First-principles data

Q: What does vdW-DF3-opt1 give for NbMoVCrC2 (P4mm)?
A: The density of states within about 0.4 eV of the Fermi energy is 0.597 states/eV per atom and the mixing energy relative to NbMoCr2C2 and NbMoV2C2 in the P4mm structure is -27.21 meV atom⁻¹.

Task: estimate the r²SCAN result for Zn (C2/m).
Answer: density of states within about 0.2 eV of the Fermi energy 0.173 states/eV per atom, average band velocity magnitude at E_F 13.79 10⁵ m/s, Drude ħω_p (rms average over x, y and z) 8.664 eV, orientationally averaged ρλ figure of merit 10.22 10⁻¹⁶ Ω m² and energy with respect to the hexagonal close-packed structure 15.80 meV atom⁻¹
Experimentally, Zn (P63/mmc) has a plasma energy of 10 eV.

Task: estimate the HSE result for the zinc zirconium oxide Zn2ZrO4 (Pbam).
Answer: calculated bandgap 4.42 eV

Q: What does GGA-PBEsol give for SrLi2PtPb intermetallic (I4mm)?
A: The single-crystal elastic constant C33 is 54.07 GPa, the single-crystal elastic constant C44 is 25.00 GPa, the Hill-averaged Poisson ratio is 0.280, the longitudinal wave speed c_L in a polycrystal is 2.936 km s⁻¹, the aggregate shear-wave velocity V_S is 1.623 km s⁻¹ and the Debye temperature from elastic constants is 190.8 K.

Q: What does GGA-PBEsol give for the calcium zinc oxide Ca4ZnO5 (I4) (+1.8% shear strain between [001] and [110])?
A: The total energy per atom referenced to zero strain is 0.920 meV atom⁻¹ and the stress in shear is 1.277 GPa.

Q: What does r²SCAN+rVV10 give for GeSbSe3 (R-3)?
A: The hole effective mass (harmonic mean over directions) is 0.355 mₑ.

Q: What does HSE give for NbRh2Pd intermetallic (P4/mmm)?
A: The V/N is 14.5 Å³/atom.

Q: What does EV93 give for the potassium tantalum fluoride KTaF6 (R-3m)?
A: The hole effective mass (harmonic mean over directions) is 3.729 mₑ.